Computed values

CH$_{3}$CH$_{2}$CHC* dissociation to CH$_{3}$CHCHC* + H* at the (111) surface of platinum by harmonic transition-state theory on optB88-vdW//rev-vdW-DF2 (remark: the same calculation in rev-vdW-DF2 missed its lab check on barriers) => log10 of the forward rate coefficient in s⁻¹ at 200 °C 5.7, log10 of the forward rate coefficient in s⁻¹ at 300 °C 7.1, log10 of the forward rate coefficient in s⁻¹ at 400 °C 8.0, log₁₀(k_−1/s⁻¹), reverse step, per site with θ = 1 for each reacting adsorbate, T = 300 °C 7.9
diamond cubic silicon, substitutional Au atom next to a substitutional N atom, lowest-energy configuration for each charge state by r²SCAN => minimum principal component of the elastic dipole tensor, charge state +1, Fermi level at the valence band maximum (positive for expansion) -21.0 eV, intermediate principal value of the elastic dipole tensor (positive = expansive) for charge state +1, Fermi level at the VBM -13.0 eV, highest principal component of the elastic dipole tensor, P$_{max}$ (charge state +1, Fermi level at the valence band maximum, positive for expansion of the host) 1.6 eV